Simulation summary

N on Ge's site with added H near the interface of pseudomorphic Si0.5Ge0.5 on Si(001), 3.1 Å deep in Si0.5Ge0.5, measured from interface 1
functional: DFT-r2SCAN
remark: one site in one model; one charge is only metastable; the passivant doesn't stay bonded at the defect; the same calculation in HSE06 missed its lab check
thermodynamic charge transition level ε(-1/-2) referenced to the Si0.5Ge0.5 valence band maximum: 0.94 eV